Task: estimate the binary-encounter-Bethe (BEB) theory on G0W0 levels//ωB97X-D3(BJ) result for gaseous TeOF3 (name: trifluorooxotellurium) (remark: not checked against measurements).
Answer: total electron ionization cross section at 200 eV 7.75 Å², total electron ionization cross section at 500 eV 5.01 Å² and total electron ionization cross section at 1000 eV 3.16 Å²